Computed values

With PBEsol on HSE06 geometries, we obtain for a zinc atom occupying an indium lattice site neighboring a zinc atom occupying an indium lattice site in bixbyite indium sesquioxide (Ia3̄, No. 206) (charge -1, spin 1/2, on the In site with 6 O at a mean 2.18 Å and the In site with 6 O at a mean 2.19 Å, about C1 symmetry, nucleus: In with 6 O at 2.14 to 2.25 Å, 2.25 Å from the atom with the most spin) (remark: this charge is never the stable one) a CQ(¹¹⁵In) of -69.4 MHz and a Voronoi spin population of the atom of -0.006 electrons.